DFT (PBEsol) run on α-SrSiO3 (C2/c), Na substituting for Sr (site 2 of 2), 1 in 6 finished: energy of substitution = 5.54 eV
GW (G0W0@r2SCAN) run on Ba2SrPbSe4 (P2/m), neutral Se vacancy (next to 3 Ba, 2 Pb and 1 Sr), 32-atom cell (remark: doubtful) finished: calculated widest band gap in the vicinity of the Fermi level = 1.943 eV
r2SCAN meta-GGA run on Sc5S2 (C2/c) finished: volume per atom = 20.3 Å³/atom
HSE06 hybrid DFT run on Cd5Hg3Se6Te2 (No. 1), neutral Hg vacancy (next to 4 Se), 32-atom cell, from the pure elements (remark: doubtful: it includes the strain energy of another functional's geometry) finished: energy of formation = 3.07 eV
SG4 run on C2Y3 (No. 164), (11-20) surface, 7.2 Å film finished: IP = 2.28 eV
r2SCAN meta-GGA run on Cu13O26Sc11Ti2 (No. 2), close pair finished: total spin moment m_s of the cell = 2 μB, highest spin moment of any atom = 0.730 μB
DFT-LDA run on MgRh2Si (No. 225), (110) surface, 4.2 Å film finished: workfunction = 4.51 eV
r2SCAN meta-GGA run on HfNi4Pt (No. 216), neutral Ni vacancy, 24-atom cell, from the pure elements finished: energy of formation = 1.51 eV
PET-OMat-S (machine-learned potential) run on CoPTe (No. 14), (010) surface, 5.8 Å film finished: surface energy = 0.84 J/m²
mBEEF run on Mo3Se6TaTe2 (No. 8), neutral Te vacancy (next to 1 Mo and 2 Ta), 24-atom cell, from the pure elements (remark: doubtful: it includes the strain energy of another functional's geometry) finished: energy of formation = 1.74 eV
DFT (PBEsol) run on LaPPd2Sb (No. 129), (100) surface, 4.5 Å film finished: workfunction = 4.36 eV
DFT-LDA run on InAlS3 (C2/m), sheet, 1 layer finished: formation enthalpy = -0.84 eV per atom
r2SCAN meta-GGA run on MoRu3Si2 (No. 123), Ru-site Mn (13-fold site), 1 in 12 finished: mean density of states in a window of roughly ±0.4 eV centred on E_F = 0.458 states/eV per atom
r2SCAN meta-GGA run on Sn2GeSi (P-3m1), (10-10) surface, 7.3 Å film, hydrogen-capped finished: workfunction = 4.19 eV
r2SCAN meta-GGA run on Ti4WRu3 (P4/mmm), (110) surface, 6.5 Å film finished: avg. NN distance r_NN = 2.598 Å, z_max − z_min of the slab's atomic positions = 4.450 Å, minimum interatomic distance = 2.530 Å
r2SCAN+D4 run on AlClH4Na2O4 (No. 129), neutral Cl vacancy, 48-atom cell finished: total spin moment m_s of the cell = 1 μB, highest spin moment of any atom = 0.019 μB